Calculated properties

At the PBE+D3(BJ) level, ReSSe (P-6m2, No. 187) shows a mass density of 9.227 g/cc, an average nearest-neighbor distance of 2.465 Å, an a-axis length of 3.163 Å, a c lattice constant of 12.35 Å and an avg. NN distance at the Re site (6 neighbors) of 2.465 Å. According to DFT (PBEsol), Hf3Sb2S3 (P-62m, No. 189) has a mass density of 8.196 g/cc, an average nearest-neighbor distance of 2.597 Å, an a-axis length of 7.218 Å, a c lattice constant of 3.930 Å and an avg. NN distance at the Sb site (6 neighbors) of 2.974 Å.